Calculated properties

r2SCAN predicts that AlPS4 [I-4] (remark: signs depend on the cell's orientation) has a purely electronic Pockels coefficient r41 of 2.29 pm/V, a purely electronic Pockels coefficient r63 of 2.36 pm/V, a purely electronic Pockels coefficient r51 of 0.45 pm/V and a purely electronic Pockels coefficient r13 of 0.46 pm/V.